{"formula": "ordered Mg0.5Cd0.5O", "sg": "Pna2_1", "xc": "r²SCAN", "modulus of elasticity in shear [GPa]": 32, "Young's modulus of elasticity [GPa]": 88}
{"formula": "Th2Te3Se3", "sg": "Pm", "case": "start: r²SCAN", "xc": "GW (G0W0 from r2SCAN)", "calculated VBM–CBM gap [eV]": 1.28}
{"formula": "InCrNbO7", "sg": "P-3", "xc": "r2SCAN+rVV10", "theoretical density [g/cm3]": 4.56, "formation energy with respect to competing phases [meV per atom]": 92, "cohesive energy (E_coh) [eV/atom]": 5.44}
{"formula": "GaOCl", "sg": "Pca2_1", "xc": "HSE06+D3", "calculated smallest direct gap [eV]": 4.37, "calculated band gap including spin-orbit coupling [eV]": 4.36, "theoretical density [g/cm3]": 3.42, "formation energy with respect to competing phases [meV per atom]": 1}
{"formula": "CdSi12O24", "sg": "Pm", "xc": "r²SCAN", "formation energy from the elements [eV/atom]": -2.90}
{"formula": "Mo2O3", "sg": "R-3c", "case": "(0001) surface plane, on: cation", "xc": "r2SCAN+U", "cation-site CO adsorption energy [eV]": -0.63, "cation-site H2O adsorption energy [eV]": -0.89, "E_ads(CO) − E_ads(H2O) on a metal or metalloid ion [eV]": 0.26}
{"formula": "Sr2Ca5Zn2As2Se6", "sg": "P-3m1", "case": "v_Se×", "xc": "r2SCAN+rVV10", "net moment change per monovacancy (ΔM_vac) [μB]": 0.00}
{"formula": "Li2PtAl2", "sg": "I4/mmm", "xc": "r²SCAN", "bulk modulus B0 [GPa]": 55}
{"formula": "Ti3CrC4", "sg": "C2/m", "xc": "r²SCAN", "remark": "the magnetic order is undecided", "net magnetic moment μ [Bohr magnetons per atom]": 0.22}
{"formula": "Ru5Rh7", "sg": "R3m", "case": "(0001) surface plane", "xc": "RPBE", "Ead of O using RPBE [eV]": 0.74, "Ead of N using RPBE [eV]": 0.15, "ΔE_N* − ΔE_O* (RPBE) [eV]": -0.59}
{"formula": "TlSrO2", "sg": "R-3m", "xc": "r²SCAN", "bulk modulus B0 [GPa]": 92}
{"formula": "Be3GePN5", "sg": "C2", "xc": "r²SCAN", "theoretical density [g/cm3]": 4.01, "formation energy with respect to competing phases [meV per atom]": 12, "cohesive energy (E_coh) [eV/atom]": 5.26}